Computed values

indium gallium oxide (amorphous, 1 In per 5 Ga), Ga atom (bonded to 5 O at 1.83 to 2.18 Å), pristine, quenched model 3; r2SCAN with semicore states (remark: such values missed their lab check; a learned potential made the glass); NQCC C_Q for Ga-71: -21.4 MHz
amorphous Ga-Zn oxide (Ga:Zn = 5:1), Ga atom (bonded to 5 O at 1.90 to 1.96 Å), defect-free, quenched sample 8; LAK on r2SCAN geometries (remark: such values missed their lab check; a learned potential made the glass); NQCC C_Q for Ga-71: 20.6 MHz
amorphous Ga2O3, Ga atom (bonded to 5 O at 1.86 to 2.05 Å), defect-free, quenched sample 8; r2SCAN with semicore states (remark: such values missed their lab check; a learned potential made the glass; the sign means little, as η is near 1); NQCC C_Q for Ga-71: -9.8 MHz